Simulation summary

With r2SCAN+U+rVV10, we obtain for monoclinic Ge<sub>3</sub>VCl<sub>9</sub> (Cc, #9) a mean Bader charge (Ge) of 1.17 e, a mean Bader charge (V) of 1.75 e and a mean Bader charge (Cl) of -0.58 e. With r2SCAN, we obtain for Li6MgPb2 (P-3m1) an absorption of a small sphere in water (400 to 700 nm) of 12 μm²/μm³ and an absorption of a small sphere in water (700 to 1350 nm) of 4.6 μm²/μm³.